Compound & Case & Functional & Remark & Built-in voltage (top electron barrier minus bottom, at zero displacement field) [V] \\
\hline
short-circuited W(110)/Hf$_{0.5}$Zr$_{0.5}$O$_{2}$(001)/W(110) capacitor with a polar Pca2_1 film & 8 cation planes thick, ordered alloy, bcc W strained to fit the film, abrupt single-domain model, polarization counted from cubic fluorite, with Sr in place of all the outermost cations and 1 O removed for each outermost cation at its top interface & PBEsol on r2SCAN+rVV10 geometries & not checked against measurements; such voltages were far off in lab checks, mostly with the wrong sign & -0.14 \\